Simulation summary

Formula, Space group, Theory, Remark, Result
Pb2AlBiO6, Fm-3m, SevenNet-l3i5 (machine-learned potential), -, average volume per atom 13 Å3/atom
RuBNP, P-6m2, rev-vdW-DF2, -, density 4.564 g/cm3; mean nearest-neighbour distance 1.864 Å; cell parameter a 3.228 Å; lattice constant c 6.325 Å; ⟨d⟩ from the Ru site to its 3 NNs 1.864 Å
SnZnO2, P4mm, LDA (VWN), doubtful, CBM effective mass 0.33 m_e
SnGeSi2O8, Cmm2, GGA-PBEsol, -, calculated min. direct gap 2.417 eV